Simulation summary

Ge on Hf's site in HfSiO4 (space group I41/amd) (charge +1, spin 1/2, about C1 symmetry, nucleus: O with 1 Si at 1.57 Å and 1 Hf at 2.08 Å, 2.56 Å from the atom with the most spin) was studied in HSE06, where its principal ¹⁷O hyperfine value (smallest in size) equals 2.86 MHz, its principal ¹⁷O hyperfine value (middle in size) equals 2.99 MHz, its principal ¹⁷O hyperfine value (largest in size) equals -37.0 MHz and its core-polarization part of the isotropic ¹⁷O hyperfine coupling equals 11.1 MHz. Interstitial B in Ni2Al3 (space group P-3m1) (most stable site, B taken from B2H6 with release of H2) was studied in PBEsol on rescaled r2SCAN geometries (remark: not checked against measurements; the lowest interstitial has a host atom off its site, which may take a high barrier to reach; in the undisturbed crystal it would dissolve less, bind to vacancies more strongly and perhaps move faster), where its solution energy (without zero-point energy) equals 1.69 eV and its solution energy (with zero-point energy from r2SCAN) equals 1.31 eV. gaseous In(CF3)2 (name: bis(trifluoromethyl)indium) was studied in binary-encounter-Bethe (BEB) theory on G0W0 levels//ωB97X-D3(BJ) (remark: not checked against measurements), where its total electron-impact ionization cross section at 10 eV equals 0.0871 Å², its total electron-impact ionization cross section at 12 eV equals 0.338 Å², its total electron-impact ionization cross section at 15 eV equals 0.828 Å², its total electron-impact ionization cross section at 20 eV equals 2.59 Å², its total electron-impact ionization cross section at 30 eV equals 6.66 Å² and its total electron-impact ionization cross section at 50 eV equals 11.4 Å². An In atom (bonded to 5 O; to 6 O without the defect; 2.31 Å from the defect) at an O vacancy (charge +2; the missing O was bonded to 3 In; nearest metals In at 2.3 Å, In at 2.4 Å, In at 3.3 Å, In at 3.4 Å and In at 4.0 Å) in amorphous form of In₂O₃ was studied in r2SCAN (remark: such values missed their lab check, which had only other elements; a learned potential made the glass; includes a lasting rearrangement of the glass; the sign means little, as η is near 1), where its quadrupole coupling C_Q of ¹¹⁵In equals 215 MHz and its field-gradient asymmetry η equals 0.96. gadolinium-doped HfO₂, antipolar orthorhombic phase (Pbca), 6.25% of cation sites doped, 1.56% of oxygen sites vacant as compensation (εxx = εyy = 0% referred to the polar phase's (001) plane, this phase's own lowest-energy orientation, one SQS realization, Hf₃₀Gd₂O₆₃) was studied in r2SCAN (remark: not checked against measurements), where its energy relative to the polar Pca21 film equals -12.8 meV per formula unit. The reaction Ca* + TiF4(g) → [1 Ti in Ca's place, with 2 F adsorbed]* + CaF2(g) at a top Ca atom (originally bonded to 5 O) on bare CaO(100) surface (simulation cell with a 1.37 nm² cross-section parallel to the surface) was studied in RPBE//r2SCAN+rVV10 (remark: not checked against measurements), where its reaction energy of the conversion equals -0.19 eV. An O atom (in C12H10Co2O6; bonded to C, and to Hf of the surface; O-C 1.25 Å, O-surface Hf 2.14 Å) of reacted dicobalt hexacarbonyl tert-butylacetylene (rearranged) on bare monoclinic HfO2(-111) (coverage 0.76 per nm²) was studied in HSE06 ΔSCF on r2SCAN+rVV10 geometries (remark: not checked against measurements; other products may be lower; less sure, as electrons probably drifted into a level that the hole pulls down), where its core-level O 1s binding-energy shift (relative to O bonded to C in gaseous CCTBA) equals -2.57 eV. Within rev-vdW-DF2, Mn_6 on bare Si(100)-p(2×2) featuring buckled surface dimers, no passivation (lowest-energy structure found, unreacted with the surface) (remark: the same calculation in r2SCAN+rVV10 missed its lab check; an atom lies within the surface; the intact adatom is only metastable; the flat form isn't level) is found to have a binding energy per atom against isolated adatoms (positive if bound) of 0.38 eV. A Ga atom (neighbours O at 1.85, 1.85, 1.87, 2.02 and 2.35 Å; nearest metal Ga at 2.76 Å; 4.1 Å from the defect) at an O vacancy with one H 2.1 Å away (charge 0; as H on metal; the missing O was bonded to 3 Ga; the metals nearest to the vacant site are Ga at 1.7 Å, Ga at 2.2 Å, Ga at 2.4 Å, Ga at 3.2 Å and Ga at 3.4 Å) in amorphous oxide of In and Ga in the atomic ratio 1:5 was studied in HSE06 on r2SCAN geometries (remark: a learned potential made the glass; this form is never the stable one in HSE06), where its net s spin on the atom (in its PAW sphere) equals 0.002 electrons, its net p spin on the atom (in its PAW sphere) equals 0.002 electrons and its net d spin on the atom (in its PAW sphere) equals 0.000 electrons. EtOH adsorbed on AlN(0001), with three F for every four top Al atoms (coverage 1.00 per nm², intact) was studied in r2SCAN+rVV10 (remark: not checked against measurements; the slab has an unscreened polarization field; a bond of the surface opens), where its adsorption energy (negative if bound) equals -2.62 eV. Interstitial Mn in diamond-cubic Ge (space group Fd-3m) (at the measured lattice, charge +1, spin 2, about C3v symmetry) was studied in DD-PBE0 on HSE06 geometries, where its net spin on all the Ge atoms equals 0.32 electrons and its net spin on all the Mn atoms equals 3.68 electrons. a shorted MIM structure of (001)-oriented P4mm BaTiO₃ with (110)-oriented, oxygen-terminated RuO₂ plates (11 cation planes thick, ending in BaO, rutile RuO2 strained to fit the film, single domain, polarity named as it started, at the interface that the polarization points toward) was studied in r2SCAN+rVV10 (remark: not checked against measurements; the film didn't stay uniform, so its phase and any polarization are only the starting ones; an interface reacted), where its distance from the film's outermost cations to the electrode's first plane equals 1.99 Å, its buckling of the electrode's first plane equals 0.18 Å, its Bader charge of the nearer half of the electrode equals -1.76 e/nm², its mean Bader charge of the film's outermost O equals -1.18 e and its greatest height of the film's O beyond its outermost cations equals 1.08 Å. Within ωB97X-D3(BJ), the TS of the protolysis MoO(OH)₃Cl(g) + H₂O(g) → MoO(OH)₄(g) + HCl(g) (on the singlet potential energy surface) is found to have a Mo-Cl distance (breaking bond) of 3.17 Å, a Mo-Cl Mayer bond order (breaking bond) of 0.24, a H-O distance (breaking bond) of 1.44 Å, a H-O Mayer bond order (breaking bond) of 0.22, a Mo-O distance (forming bond) of 2.05 Å and a Mo-O Mayer bond order (forming bond) of 0.70. Cl-covered GaN(101̄0) at a coverage of 12.2 Cl atoms/nm², starting from the clean surface (simulation cell with a 0.99 nm² cross-section parallel to the surface) was studied in RPBE//r2SCAN+rVV10 (remark: a rebuilt layer, which a real surface needn't reach), where its shift of the vacuum level from the unmodified surface (against the potential deep in the slab) equals 1.78 eV. Within r2SCAN, interstitial H next to interstitial O in beta-Ga2O3 (space group C2/m) (net spin 1 μB at charge 0 and 0 μB at charge -1, in a metastable form at charge -1) (remark: one charge is never the lowest (negative U); the carrier changes its orbital on the way; the host also self-traps holes; such barriers missed their lab check, and real ones can be far lower) is found to have a Marcus capture barrier (hole capture at charge -1) of 0.00 eV. Within harmonic transition-state theory on r2SCAN+rVV10//rev-vdW-DF2, the reaction SiN(CH3)2* → N(CH3)2* + Si* on Ni/Si-terminated NiSi(010) (axes b < a < c) (remark: the same calculation in rev-vdW-DF2 missed its lab check on barriers) is found to have a log10 of the forward rate constant in s⁻¹ (200 °C) of 10.7, a log10 of the forward rate constant in s⁻¹ (300 °C) of 11.2, a log10 of the forward rate constant in s⁻¹ (400 °C) of 11.5 and a log10 of the backward rate constant in s⁻¹ (300 °C, per site at unit coverages) of 11.1. Within r2SCAN+rVV10, a neutral Al atom on Si's site in hydrogen-terminated Si(001)-2×1 surface (calculated in a cell of 2.36 square nanometers) (remark: this method missed its lab check; a state is metallic, and so sensitive to the k-mesh) is found to have a segregation energy from the ninth atomic layer to the sixth atomic layer (negative if favourable) of -0.01 eV and a segregation energy from the ninth atomic layer to the top atomic layer, with that site's H gone to the gas as ½ H2 (negative if favourable) of -0.23 eV. the fourth transition state in the aqueous cleavage of the Si-Si bond of SiH(SiH3)F-SiH3 (a cluster model of silicon) by NH2O⁻ (3 further explicit waters, etchant at 1 mol/L, associative path; at this point: H transfer) was studied in ωB97M-V/SMD//B3LYP-D4, where its intrinsic atomic orbital charge on the central Si equals 1.25 e and its intrinsic atomic orbital charge on the leaving Si equals -0.12 e. Within r2SCAN on r2SCAN+rVV10 geometries, a C atom (in C4H13N2Si; bonded to 3 H and N; one of 4 alike) of the adsorbed product of the step N-H* + SiH(NMe2)3 → N-SiH(NMe2)2* + HNMe2 on NH-terminated TiN(111) (1 ML of NH on the sites of the next N layer) (coverage 1.08 × 10¹⁴ cm⁻²) (remark: an idealized termination; the product may have lower forms; the hole is probably overscreened in this small cell) is found to have a Bader charge of C (with the core hole, counting its charge) of -0.81 e and an adsorbate's gain of Bader electrons with the core hole (which overstates the charge transfer) of 0.54. Within harmonic transition-state theory on r2SCAN+rVV10//rev-vdW-DF2, the elementary step H₂O* + F* ⟶ HF* + OH* on F-precovered Ru(0001) at 11.8 F per nm² (1.02 nm² of surface per periodic cell) (remark: the same calculation in rev-vdW-DF2 missed its lab check on clean surfaces' barriers; an adsorbed state may be short-lived) is found to have a log10 of the backward rate constant in s⁻¹ (300 °C, per site at unit coverages) of 6.9. Within PBEsol ΔSCF on r2SCAN geometries, Te on As's site next to Zn on Ga's site in zinc-blende GaAs (space group F-43m) (charge 0, atom: Zn with 3 As at 2.41 Å and 1 Te at 2.68 Å, part of the defect) (remark: such values missed their lab check, which had only other elements; one k-point can split like atoms by about 0.3 eV) is found to have a core-level Zn 2p binding-energy shift (relative to Zn on Ga's site at charge -1) of 0.43 eV. Within harmonic transition-state theory on rev-vdW-DF2, Cl elimination from adsorbed SiHCl₃ to adsorbed SiHCl₂ on Si-terminated CoSi₂(111) already carrying 9.0 Cl/nm² (1.12 nm² of surface per periodic cell) (remark: this method missed its lab check on clean surfaces' barriers; the surface itself rearranges; the layer rearranges into a higher form than its reference, and a lower one may exist; the barrier may be too high, as the path starts above the reactants' lowest state; the saddle has no imaginary mode on a rigid slab; may include a further rebuilding of the surface; the saddle is mainly another motion than the bond's breaking) is found to have a log10 of the backward rate constant in s⁻¹ (300 °C, per site at unit coverages) of -2.3. Within r2SCAN+rVV10, an individual F atom on the (100) surface of Rh (remark: not checked against measurements; the program warned about an electronic state) is found to have an adsorption energy from the free atom (negative if bound) of -3.987 eV. Within r2SCAN-D4//ωB97X-D3(BJ), the gas-phase oxidative addition Rh(acac)(cod) + CH4 → RhH(acac)(CH3)(cod) (acac: acetylacetonate, cod: 1,5-cyclooctadiene) (remark: the same calculation in ωB97M-V missed its lab check on transition metals' reaction enthalpies; a species has a lower, rearranged form) is found to have a reaction enthalpy at 298 K of 98.6 kJ/mol. NH₃ on PF₃-precovered Mo(110) (3.6 PF₃/nm²) (1.12 nm² of surface per periodic cell) was studied in rev-vdW-DF2, where its shortest bond from adsorbate N to surface Mo equals 2.27 Å and its N-H bond length within the adsorbate equals 1.03 Å. Within HSE06, an O vacancy with 2 N in place of 2 O beside it near the interface of SiO2 on the polar faces of GaN (0.7 Å from the Ga-face GaN (0001) interface (interface 1) into the amorphous SiO₂) (remark: one site in one model; the defect moves or rebonds away from this site) is found to have a net spin moment (charge state +1) of 1 μB and a largest Hirshfeld spin of one atom, on N (charge state +1) of 0.75 μB. The N_{O} defect in rutile stannic oxide (space group No. 136) (net spin moment: 2 μB for charge +1, 1 μB for charge 0) was studied in HSE06 (remark: one charge is never the lowest (negative U); such energies were too low in their lab check), where its vertical emission energy if radiative (electron capture at charge +1) equals 1.21 eV and its vertical photoionization energy (hole release from charge +1) equals 1.65 eV. Within G0W0@ωB97X-D3(BJ)//ωB97X-D3(BJ), gaseous HfF4(AsH3) (name: (arsine)tetrafluorohafnium) (remark: not checked against measurements) is found to have a binding energy of occupied level 1 (counted from the highest, with levels of like energy grouped) of 11.6 eV, a binding energy of occupied level 2 (counted from the highest, with levels of like energy grouped) of 14.3 eV, a binding energy of occupied level 3 (counted from the highest, with levels of like energy grouped) of 14.6 eV, a binding energy of occupied level 4 (counted from the highest, with levels of like energy grouped) of 14.6 eV, a binding energy of occupied level 5 (counted from the highest, with levels of like energy grouped) of 14.8 eV and a binding energy of occupied level 6 (counted from the highest, with levels of like energy grouped) of 15.6 eV. Sc-doped GaSb (F-43m, 5.5×10²⁰ cm⁻³, 3.12% of Ga sites substituted) (ordered doping with neutral centers, lattice parameters constrained to undoped r2SCAN+rVV10 values, excluding spin-orbit coupling) was studied in r2SCAN (remark: not checked against measurements), where its band velocity relative to the undoped band's (corrected for the array's band folding, conduction band, at the level that one electron per dopant would reach) equals 0.87, its spectral weight kept by the unfolded band (conduction band, at the level that one electron per dopant would reach) equals 78 %, its share of the band on Sc (conduction band, at the level that one electron per dopant would reach) equals 7.9 % and its share of the band on the replaced atom before doping (conduction band, at the level that one electron per dopant would reach) equals 1.5 %. Within PBEsol ΔSCF on r2SCAN+rVV10 geometries, a C atom (bonded to 3 F, and to O of the surface) of intact adsorbed CF3 on 0.25 ML O(fcc)/Ir(111)-(2×2) (coverage 0.98 × 10¹⁴ cm⁻²) (remark: its lab check passed, but had no case like this; a bond of the surface opens) is found to have a core-level C 1s binding energy (from the Fermi level, calibrated to one measured line) of 291.10 eV. Within PBEsol, the band of the rock of CH3 bonded to Si (mixed with the antisymmetric Si-C stretch of CH3 bonded to Si; the 2nd highest in wavenumber of 3 such; 2 modes per cell) at the reacting site after the step N-H* + SiMe3(NMe2) → N-SiMe3* + HNMe2 on β-phase Si₃N₄ (101̄0) surface with areal densities of 4.5 NH₂/nm² and 4.5 NH/nm² (cell covering 1.3 square nanometres) (remark: such values missed their lab check in r2SCAN+rVV10; the product may have lower forms) is found to have a harmonic wavenumber (intensity-weighted mean) of 756 cm-1. Within r2SCAN+rVV10, initially bare Ag(100), after adsorbing 0.8 F per nm² (1.33 nm² cell) (remark: this method missed its lab check on level shifts) is found to have a work function of 4.47 eV and a change in work function from the unmodified surface of 0.19 eV.